{"compound": "TlMo2O2Cl7", "space_group": "Pmmn", "method": "r2SCAN+U+rVV10", "maximum spin moment within an atomic sphere [μ_B]": 0.40, "energy by which the best altermagnetic configuration is favored over the best non-altermagnetic one [meV per magnetic atom]": -5.1}
{"compound": "ZnNiP4O12", "space_group": "C2/c", "method": "r2SCAN+U", "C11 [GPa]": 90.5, "C12 [GPa]": 45.5, "C13 [GPa]": 43.5, "C22 [GPa]": 150, "C23 [GPa]": 69.5, "C33 [GPa]": 118}
{"compound": "Cs3YF7", "space_group": "Cm", "method": "DFT-HSE06", "largest sphere-integrated F moment magnitude [μ_B]": 0.48}
{"compound": "Sr3Ga2Sb4", "space_group": "C2/c", "method": "r2SCAN+rVV10", "C44 [GPa]": 18.7, "C55 [GPa]": 19.6, "C66 [GPa]": 22.4, "C15 [GPa]": -1.7, "C25 [GPa]": 2.0, "C35 [GPa]": -8.1}
{"compound": "Ba3TeSe2", "space_group": "P-3m1", "method": "r2SCAN+rVV10", "electron effective mass [m_e]": 0.41}
{"compound": "Gd3SbO3", "space_group": "C2/m", "method": "DFT-r2SCAN", "energy separation to the next valence band of the same spin [eV]": 0.02}
{"compound": "Sc5Bi2", "space_group": "Cmcm", "method": "DFT-r2SCAN", "electronic density of states N(EF) with SO coupling [per eV per atom]": 0.84}
{"compound": "Li3PaTi2Te6", "space_group": "C2/m", "method": "r2SCAN+rVV10", "D(EF) [per eV per atom]": 0.066}
{"compound": "Sc6CuSb2", "space_group": "P-62m", "method": "DFT-r2SCAN", "magnetic polarization J [T]": 0.31, "spin polarization at EF [%]": 34}
{"compound": "C10H8BiCl3N2", "space_group": "P-1", "method": "r2SCAN+SOC", "r2SCAN+SOC band gap [eV]": 2.65}
{"compound": "BiHgI", "space_group": "C2/m", "method": "DFT-HSE06", "calculated minimum vertical gap between the valence and conduction bands [eV]": 0.92, "calculated Eg (with SOC) [eV]": 0.10, "calculated minimum direct band gap with spin-orbit coupling [eV]": 0.10}
{"compound": "Ta4Sb", "space_group": "I4/m", "method": "DFT-r2SCAN", "real relative permittivity (n² − k²) at 633 nm": 9.0, "absorptive part ε2 of the complex permittivity for 633 nm light": 22}
{"compound": "Sc3Se2S2", "space_group": "C2/m", "method": "DFT-r2SCAN", "average volume per atom [Å3/atom]": 21.7}
{"compound": "Li4CrSnO6", "space_group": "C2", "method": "r2SCAN+U", "magnetic polarization J [T]": 0.21}
{"compound": "LuPd2Si", "space_group": "Pnma", "method": "DFT-r2SCAN", "C44 [GPa]": 50.9, "C55 [GPa]": 66.1, "C66 [GPa]": 63.4}
{"compound": "Lu3Os", "space_group": "Pnma", "method": "DFT-r2SCAN", "shear modulus μ [GPa]": 37.0, "tensile modulus [GPa]": 95.9, "Poisson ratio": 0.30, "crystallographic density Dx [g/cc]": 12.2, "bulk modulus [GPa]": 78.3, "universal elastic anisotropy (AU)": 0.29}
{"compound": "La3RhPd2Sn3", "space_group": "P-62m", "method": "DFT-r2SCAN", "closest Rh–Sn contact distance [Å]": 2.81, "closest Pd–Sn contact distance [Å]": 2.96, "closest La–Pd contact distance [Å]": 3.12}
{"compound": "C3H6F3O3SSe2", "space_group": "P-1", "method": "r2SCAN+rVV10", "calculated minimum vertical gap between the valence and conduction bands [eV]": 1.50}
{"compound": "Mn(O2)F4", "space_group": "P-1", "method": "r2SCAN+rVV10", "electric field gradient Vzz at Mn [×10²¹ V/m²]": -12.3, "electric field gradient asymmetry η at the manganese nucleus": 0.26, "magnitude of the Mn quadrupole coupling constant [MHz]": 98.3, "highest Mn NQR frequency [MHz]": 29.1, "electric field gradient Vzz at O [×10²¹ V/m²]": 11.4, "electric field gradient asymmetry η at the oxygen nucleus": 0.78}
{"compound": "TlNiMo2O8", "space_group": "P-3m1", "method": "DFT-HSE06", "calculated band gap [eV]": 0.85}
{"compound": "TiNi", "space_group": "Pnma", "method": "DFT-r2SCAN", "CIE L*": 77, "CIELAB red-green coordinate a*": 0.00, "colour coordinate b*": 0.00, "metric chroma C*ab": 0.00}
{"compound": "YbRhAl", "space_group": "Pnma", "method": "DFT-r2SCAN", "absorption cross section per unit volume of a small sphere in water from 400 to 700 nm [μm²/μm³]": 17, "absorption cross section per unit volume of a small sphere in water from 700 to 1350 nm [μm²/μm³]": 4.9}
{"compound": "MgNiCo3O8", "space_group": "R-3m", "method": "r2SCAN+U", "Nv at 300 K [cm⁻³]": 2.3e+20, "energy separation to the next valence band of the same spin [eV]": 0.29, "E_VBM − E_VBM(opposite spin) [eV]": 0.29}
{"compound": "Ra2LuSbO6", "space_group": "Fm-3m", "method": "r2SCAN shifted to the HSE06 gap", "static index of refraction (electronic only)": 1.97, "high-frequency dielectric constant": 3.90, "n at 589 nm": 2.00, "Abbe value": 46, "absorption threshold for vertical transitions at α = 1 μm⁻¹ [eV]": 5.16, "calculated energy difference ΔE (absorption onset minus band gap) [eV]": 0.16}
{"compound": "Nb2O3", "space_group": "C2/c", "method": "DFT-r2SCAN", "Im ε_inter at ħω = 0.5 eV": 12, "Im ε_inter at ħω = 0.75 eV": 6.6, "Im ε_inter at ħω = 1 eV": 4.3, "Im ε_inter at ħω = 1.25 eV": 2.8, "Im ε_inter at ħω = 1.5 eV": 2.5, "Im ε_inter at ħω = 2 eV": 7.2}
{"compound": "TmOI", "space_group": "P4/nmm", "method": "r2SCAN+rVV10", "shear modulus μ [GPa]": 27.3, "tensile modulus [GPa]": 66.7, "Poisson ratio": 0.22, "crystallographic density Dx [g/cc]": 7.63, "bulk modulus [GPa]": 29.7, "universal elastic anisotropy (AU)": 4.0}
{"compound": "Ni3InN", "space_group": "Pm-3m", "method": "DFT-r2SCAN", "Bader volume averaged over Ni sites [Å³]": 10.8, "Bader volume averaged over In sites [Å³]": 15.9, "Bader volume averaged over N sites [Å³]": 8.2}
{"compound": "Ta5SnB2", "space_group": "I4/mcm", "method": "DFT-r2SCAN", "electric field gradient Vzz at Sn [×10²¹ V/m²]": 5.90, "electric field gradient asymmetry η at the tin nucleus": 0.00, "electric field gradient Vzz at B [×10²¹ V/m²]": 0.76, "electric field gradient asymmetry η at the boron nucleus": 0.10, "magnitude of the B quadrupole coupling constant [MHz]": 0.746, "highest B NQR frequency [MHz]": 0.374}
{"compound": "Sc6SbP3S2", "space_group": "C2/m", "method": "DFT-r2SCAN", "bulk modulus B0 [GPa]": 94}
{"compound": "Ca6Si2NF", "space_group": "Fm-3m", "method": "DFT-r2SCAN", "calculated band gap [eV]": 0.39}
{"compound": "KCrV2O7", "space_group": "P2/c", "method": "r2SCAN+U", "average chromium spin moment with its induced spin polarisation included [μ_B]": 3}
{"compound": "Sc2MgZn3", "space_group": "P-3m1", "method": "DFT-r2SCAN", "Sc 3d PDOS at EF (states/eV/Sc atom)": 1.11, "Zn 3d PDOS at EF (states/eV/Zn atom)": 0.013}